- TiSn2SiO8 (C2/m): PBEsol (remark: doubtful: it includes the strain energy of another functional's geometry) heat of formation -2.25 eV atom⁻¹
- W3S4Se2 (Cm), 2D sheet, 2 layers: PBE (remark: doubtful) ionisation energy 5.58 eV
- ilmenite-type MgGeO3 (R-3), Ag on the Mg site (Ag_Mg), 1 in 8: r²SCAN total spin moment per cell 1 Bohr magnetons, largest atomic spin magnetic moment 0.438 Bohr magnetons
- Ag4Zn2Si2S5O3 (P1): WC (remark: doubtful: it includes the strain energy of another functional's geometry) heat of formation -0.83 eV atom⁻¹